DFT results

1. TlVO2(TeO3) (space group #33): DD-r²SCANH with spin-orbit coupling computed band gap 4.04 eV
2. CsInMo2O8 (space group #164): DFT-r2SCAN computed band gap 4.67 eV
3. Ge3S4F4 (space group #81), start: r²SCAN: GW (G0W0@r²SCAN) computed band gap 4.93 eV
4. Sr2Ir (space group #225): DFT-PBE computed band gap 0.00 eV